DFT results

* TiVRu2N2 in Imm2, no. 44: PET-OMAD-S (machine-learned potential) ΔHf -0.60 eV atom⁻¹
* Sr2SbAs5 in Cm, no. 8: r2SCAN+D3(BJ) ΔHf -0.68 eV atom⁻¹
* PtGeS in Pca21: r2SCAN ΔHf -0.69 eV atom⁻¹
* YClBr2 in C2/m, no. 12: r2SCAN+D3(BJ) ΔHf -2.47 eV atom⁻¹
* ZrTaNb2N4 in P4mm: PET-OMat-S (machine-learned potential) ΔHf -1.17 eV atom⁻¹
* AuSi in Immm: LDA (remark: doubtful: it includes the strain energy of another functional's geometry) ΔHf 0.05 eV atom⁻¹
* KGaTe2 in I4/mcm: HSE06 ΔHf -0.82 eV atom⁻¹
* Sc2Ru3Sn in Cmmm: r2SCAN+SOC ΔHf -0.54 eV atom⁻¹
* SrYO4 in Cm, no. 8: TM (remark: doubtful: it includes the strain energy of another functional's geometry) ΔHf -2.42 eV atom⁻¹
* CdTiSeO6 in P312, no. 149: HSE06 ΔHf -1.56 eV atom⁻¹
* Sc3TaN4 in Cmmm, no. 65: OFR2 ΔHf -2.01 eV atom⁻¹
* Mg2CuIn in Cmmm, no. 65: vdW-DF3-opt1 ΔHf -0.01 eV atom⁻¹
* LaPd5Sn2 in I4/mmm, no. 139: PET-OMAD-S (machine-learned potential) ΔHf -0.56 eV atom⁻¹
* In2AlP2As in Cm: SevenNet-l3i5+D3(BJ) (machine-learned potential) ΔHf -0.29 eV atom⁻¹
* Li2SiSe3 in Cc: r2SCAN+D3(BJ) ΔHf -1.00 eV atom⁻¹
* Zr2TiSe3H3I3 in Cm: PET-OMAD-S+D3(BJ) (machine-learned potential) ΔHf -1.09 eV atom⁻¹
* ZrSn2Te6 in P-31m, no. 162: rVV10 ΔHf -0.29 eV atom⁻¹
* TiHf2B6 in P6/mmm, no. 191: LDA ΔHf -1.09 eV atom⁻¹
* TiCuAl2 in P4mm, no. 99: HSE06 (remark: doubtful: it includes the strain energy of another functional's geometry) ΔHf -0.19 eV atom⁻¹
* Zn4In3HgAl4 in I4mm, no. 107: PET-OMAD-S (machine-learned potential) ΔHf 0.05 eV atom⁻¹
* AgPbP in R3m, no. 160: HSE06 ΔHf 0.20 eV atom⁻¹
* Ge3SiC4 in Pm: HSE06 ΔHf 0.89 eV atom⁻¹
* Cs2CaS2 in Ibam, no. 72: HSE06 ΔHf -1.55 eV atom⁻¹
* Mg3Hg2SSe4 in R3m: HSE06 ΔHf -0.99 eV atom⁻¹